DFT results

amorphous mixed oxide of indium, gallium and zinc in the atomic proportions 2:1:1, In atom (bonded to 5 O; to 6 O without the defect; 2.64 Å from the defect) at an O vacancy holding two H (charge +2; as one H on metal and a hydroxyl; the missing O was bonded to 2 In and 2 Zn; nearest metals Zn at 1.9 Å, In at 2.2 Å, In at 2.2 Å, Zn at 2.6 Å and Zn at 3.5 Å) by LAK on r2SCAN geometries (remark: such values missed their lab check, which had only other elements; a learned potential made the glass) => quadrupole coupling C_Q of ¹¹⁵In 284 MHz
amorphous mixed oxide of indium, gallium and zinc in the atomic proportions 10:1:1, In atom (bonded to 4 O and 1 H; to 5 O without the defect; 2.25 Å from the defect) at an O vacancy holding one H (charge +1; as H on metal; the missing O was bonded to 3 In; nearest metals In at 2.1 Å, In at 2.3 Å, In at 2.4 Å, In at 2.9 Å and Zn at 3.2 Å) by DFT-r2SCAN (remark: such values missed their lab check, which had only other elements; a learned potential made the glass) => quadrupole coupling C_Q of ¹¹⁵In 213 MHz, field-gradient asymmetry η 0.87
amorphous mixed oxide of indium, gallium and zinc in the atomic proportions 3:1:2, In atom (bonded to 5 O at 2.10 to 2.23 Å), pristine structure from quench run 2 by DFT-r2SCAN (remark: such values missed their lab check, which had only other elements; a learned potential made the glass) => quadrupole coupling C_Q of ¹¹⁵In -172 MHz, field-gradient asymmetry η 0.84
amorphous InZnO_x (In/Zn = 1/2), In atom (bonded to 5 O at 2.10 to 2.30 Å), pristine structure from quench run 1 by DFT-r2SCAN (remark: such values missed their lab check, which had only other elements; a learned potential made the glass) => quadrupole coupling C_Q of ¹¹⁵In -250 MHz, field-gradient asymmetry η 0.28
low-density a-InGaZnO₄ model with ρ = 5.53 g·cm⁻³, In atom (bonded to 6 O; 3.51 Å from the defect) at an O vacancy holding one H (charge -1; as H on metal; the missing O was bonded to 2 In and 1 Zn; nearest metals In at 2.0 Å, In at 2.1 Å, Zn at 2.7 Å, Zn at 3.5 Å and In at 3.6 Å) by DFT-r2SCAN (remark: such values missed their lab check, which had only other elements; a learned potential made the glass; it may ionize in a larger cell; metals trap two of the electrons, and in HSE06 such forms are almost never as stable as charge +1) => quadrupole coupling C_Q of ¹¹⁵In -154 MHz, field-gradient asymmetry η 0.54
amorphous In-Ga-Zn oxide (In:Ga:Zn = 1:1:2), In atom (bonded to 5 O at 2.05 to 2.18 Å), defect-free, quenched sample 2 by DFT-r2SCAN (remark: such values missed their lab check, which had only other elements; a learned potential made the glass) => quadrupole coupling C_Q of ¹¹⁵In 329 MHz, field-gradient asymmetry η 0.35
amorphous InZnO_x (In/Zn = 1/3), In atom (bonded to 5 O at 2.09 to 2.32 Å), pristine structure from quench run 2 by LAK on r2SCAN geometries (remark: such values missed their lab check, which had only other elements; a learned potential made the glass) => quadrupole coupling C_Q of ¹¹⁵In -223 MHz
amorphous InGaO_x (In/Ga = 1/1), In atom (bonded to 6 O; 3.79 Å from the defect) at an O vacancy holding two H (charge +2; as one H on metal and a hydroxyl; the missing O was bonded to 2 In and 1 Ga; nearest metals Ga at 1.9 Å, In at 2.3 Å, In at 2.3 Å, Ga at 3.6 Å and In at 3.7 Å) by LAK on r2SCAN geometries (remark: such values missed their lab check, which had only other elements; a learned potential made the glass) => quadrupole coupling C_Q of ¹¹⁵In -257 MHz
amorphous InGaO_x (In/Ga = 3/1), In atom (bonded to 5 O at 2.06 to 2.27 Å), pristine structure from quench run 2 by LAK on r2SCAN geometries (remark: such values missed their lab check, which had only other elements; a learned potential made the glass) => quadrupole coupling C_Q of ¹¹⁵In -271 MHz
amorphous mixed oxide of indium, gallium and zinc in the atomic proportions 3:1:1, In atom (bonded to 6 O at 2.11 to 2.37 Å), pristine structure from quench run 4 by r2SCAN with semicore states (remark: such values missed their lab check, which had only other elements; a learned potential made the glass) => quadrupole coupling C_Q of ¹¹⁵In 176 MHz
amorphous mixed oxide of indium, gallium and zinc in the atomic proportions 4:2:3, In atom (bonded to 6 O; 3.87 Å from the defect) at an O vacancy holding one H (charge +1; as H on metal; the missing O was bonded to 1 In, 1 Ga and 2 Zn; nearest metals Zn at 1.8 Å, Zn at 2.1 Å, In at 2.5 Å, Ga at 2.9 Å and Zn at 3.4 Å) by HSE06 on r2SCAN geometries (remark: such values missed their lab check, which had only other elements; a learned potential made the glass) => quadrupole coupling C_Q of ¹¹⁵In -165 MHz
amorphous mixed oxide of indium, gallium and zinc in the atomic proportions 1:1:4, In atom (bonded to 6 O at 2.18 to 2.38 Å), pristine structure from quench run 2 by r2SCAN with semicore states (remark: such values missed their lab check, which had only other elements; a learned potential made the glass) => quadrupole coupling C_Q of ¹¹⁵In 269 MHz
amorphous mixed oxide of indium, gallium and zinc in the atomic proportions 2:2:1, In atom (bonded to 5 O and 1 H; to 5 O without the defect; 1.90 Å from the defect) at interstitial H (charge -1; as H on metal; nearest metals In at 1.8 Å, In at 1.9 Å, Ga at 2.7 Å, Ga at 3.2 Å and In at 3.4 Å) by HSE06 on r2SCAN geometries (remark: such values missed their lab check, which had only other elements; a learned potential made the glass; usually not the lowest form at this charge) => quadrupole coupling C_Q of ¹¹⁵In 202 MHz
amorphous mixed oxide of indium, gallium and zinc in the atomic proportions 2:1:2, In atom (bonded to 5 O; 3.50 Å from the defect) at an O vacancy holding one H (charge +1; as H on metal; the missing O was bonded to 2 In, 1 Ga and 1 Zn; nearest metals Zn at 1.9 Å, In at 2.2 Å, Ga at 2.4 Å, In at 2.6 Å and Zn at 3.1 Å) by LAK on r2SCAN geometries (remark: such values missed their lab check, which had only other elements; a learned potential made the glass) => quadrupole coupling C_Q of ¹¹⁵In 288 MHz
amorphous In2O3, In atom (bonded to 6 O at 2.08 to 2.26 Å), defect-free, quenched sample 4 by LAK on r2SCAN geometries (remark: such values missed their lab check, which had only other elements; a learned potential made the glass) => quadrupole coupling C_Q of ¹¹⁵In -106 MHz
amorphous In-Zn oxide (In:Zn = 2:1), In atom (bonded to 6 O; 2.60 Å from the defect) at an O vacancy (charge +2; the missing O was bonded to 3 In and 1 Zn; nearest metals Zn at 1.9 Å, In at 2.3 Å, In at 2.6 Å, In at 2.7 Å and In at 3.2 Å) by DFT-r2SCAN (remark: such values missed their lab check, which had only other elements; a learned potential made the glass) => quadrupole coupling C_Q of ¹¹⁵In -278 MHz, field-gradient asymmetry η 0.50
amorphous mixed oxide of indium, gallium and zinc in the atomic proportions 1:3:6, In atom (with a share of the trapped electrons; neighbours O at 2.07, 2.14 and 2.23 Å; nearest metal Zn at 2.59 Å; 2.91 Å from the defect) at interstitial H (charge -1; as a hydroxyl; nearest metals Zn at 2.4 Å, Zn at 2.7 Å, In at 2.7 Å, In at 2.7 Å and In at 2.8 Å) by DFT-r2SCAN (remark: such values missed their lab check, which had only other elements; a learned potential made the glass; metals trap two of the electrons, and in HSE06 such forms are almost never as stable as charge +1; includes a lasting rearrangement of the glass) => quadrupole coupling C_Q of ¹¹⁵In 297 MHz, field-gradient asymmetry η 0.74
amorphous In-Ga-Zn oxide (In:Ga:Zn = 5:1:6), In atom (bonded to 5 O; 3.39 Å from the defect) at interstitial H (charge +1; as a hydroxyl; nearest metals Zn at 2.4 Å, Zn at 2.5 Å, In at 2.5 Å, Zn at 2.5 Å and Ga at 2.6 Å) by LAK on r2SCAN geometries (remark: such values missed their lab check, which had only other elements; a learned potential made the glass) => quadrupole coupling C_Q of ¹¹⁵In -296 MHz
amorphous InGaO_x (In/Ga = 2/1), In atom (bonded to 5 O; to 6 O without the defect; 2.81 Å from the defect) at interstitial H (charge +1; as a hydroxyl; nearest metals Ga at 2.4 Å, In at 2.4 Å, Ga at 2.6 Å, Ga at 2.6 Å and In at 2.8 Å) by DFT-r2SCAN (remark: such values missed their lab check, which had only other elements; a learned potential made the glass; includes a lasting rearrangement of the glass) => quadrupole coupling C_Q of ¹¹⁵In -254 MHz, field-gradient asymmetry η 0.46
amorphous mixed oxide of indium, gallium and zinc in the atomic proportions 5:1:3, In atom (bonded to 5 O at 2.11 to 2.29 Å), pristine structure from quench run 4 by r2SCAN with semicore states (remark: such values missed their lab check, which had only other elements; a learned potential made the glass) => quadrupole coupling C_Q of ¹¹⁵In -181 MHz
amorphous mixed oxide of indium, gallium and zinc in the atomic proportions 1:3:2, In atom (bonded to 5 O and 1 H; to 6 O without the defect; 1.89 Å from the defect) at an O vacancy holding one H (charge -1; as H on metal; the missing O was bonded to 1 In, 1 Ga and 2 Zn; nearest metals Zn at 1.4 Å, Ga at 1.6 Å, Zn at 2.3 Å, In at 2.4 Å and Ga at 3.4 Å) by DFT-r2SCAN (remark: such values missed their lab check, which had only other elements; a learned potential made the glass; it may ionize in a larger cell; metals trap two of the electrons, and in HSE06 such forms are almost never as stable as charge +1) => quadrupole coupling C_Q of ¹¹⁵In -159 MHz, field-gradient asymmetry η 0.47
amorphous In-Ga-Zn oxide (In:Ga:Zn = 4:1:1), In atom (bonded to 6 O at 2.10 to 2.26 Å), defect-free, quenched sample 2 by HSE06 on r2SCAN geometries (remark: such values missed their lab check, which had only other elements; a learned potential made the glass) => quadrupole coupling C_Q of ¹¹⁵In 144 MHz
amorphous In-Zn oxide (In:Zn = 1:1), In atom (bonded to 6 O at 2.05 to 2.42 Å), defect-free, quenched sample 4 by LAK on r2SCAN geometries (remark: such values missed their lab check, which had only other elements; a learned potential made the glass) => quadrupole coupling C_Q of ¹¹⁵In -199 MHz